1. SrMg2O3 [Immm], (011) surface, ending in half a plane of Sr over O: r²SCAN outer atoms move out from slab middle (Sr) -0.28 Å
2. RbK2TbV2O8 [P-3m1], (01-12) surface, ending in O over KO: r²SCAN outer atoms move out from slab middle (O) -0.08 Å